{"formula": "Cs2FeF5", "sg": "P4/mmm", "xc": "B1WC", "highest spin magnetic moment among all atomic sites [μB]": 4.248}